Computed values

crystal; space group; case; functional; remark; result
TaNbRu2; P4/mmm; -; MACE-MPA-0 (machine-learned potential); -; "G_VRH 65.40 GPa; Young's modulus (Voigt–Reuss–Hill average) 177.1 GPa; C11 324.2 GPa; C12 121.6 GPa; C13 142.9 GPa; C33 360.6 GPa"
La3LuO6; Cm; (010) surface, 5.8 Å film; LDA; doubtful: the cell's symmetry or starting geometry may have kept it from a lower structure; ionisation energy 4.11 eV
NbZrS2Te2; P2/m; sheet, 1 layer; r²SCAN+D3(BJ); -; theoretical band gap E_g 0.00 eV
CoAg; R-3m; (11-20) surface, 5.3 Å film; PBEsol; -; "mean nearest-neighbor separation 2.429 angstrom; slab thickness between the outermost nuclei 4.227 angstrom; minimum distance between any two atoms 2.262 angstrom"
SnMoS4; P-6m2; neutral interstitial Sn, 24-atom cell; PBE; -; maximum atom-resolved spin moment 0.001 Bohr magnetons
InScAl2O6; P21/c; (010) surface, 7.7 Å film; r2SCAN; -; ionisation energy 6.60 eV
MgY2C2; P-6m2; (11-20) surface, 3.7 Å film; r2SCAN; -; E_vac − E_F 3.08 eV
KScO2; R-3m; (11-20) surface, 9.6 Å film; HSE06; -; theoretical minimum direct energy gap 3.688 eV
K2TaNbO6; Imm2; -; PBE; -; mean interatomic distance between tantalum and its 6 nearest neighbouring atoms 2.027 angstrom
3R-MoTe2; R3m; sheet, 2 layers; rev-vdW-DF2; -; "mean nearest-neighbor separation 2.737 angstrom; thickness t measured between outermost atomic centres 10.71 angstrom; average spacing between neighboring layers 7.079 angstrom"
Pt2Mo-type VNi2; Immm; (110) surface, 10.2 Å film; PBEsol; -; surface energy σ 2.59 J/m2
K3AuGe4; Pmmn; (100) surface, 6.6 Å film; PBEsol; -; "mean nearest-neighbor separation 2.757 angstrom; slab thickness between the outermost nuclei 5.258 angstrom; minimum distance between any two atoms 2.529 angstrom"